| formula | symmetry | theory | formation energy [eV/atom] |
|---|---|---|---|
| As2 Cd1 Sr2 | Cmc2₁ | DFT (r2SCAN) | -1.15 |
| Nb1 Sb1 Ti2 | P4/mmm | DFT (r2SCAN) | -0.40 |